mTASK gives C substituting for N in InGaAl2N4 in P-42c (1 in 16) a total spin magnetic moment of the cell of 1 μB and a maximum local spin moment of 0.321 μB. DFT-r2SCAN gives a neutral Ba-site vacancy (12-fold site) in 6H-Ta2SrBa3O9 (periodic cell with 30 atoms) (remark: doubtful: the moment doesn't fit the electron count, so bands are partly filled on this k-mesh) a total spin magnetic moment of the cell of 1.751 μB and a maximum local spin moment of 0.455 μB.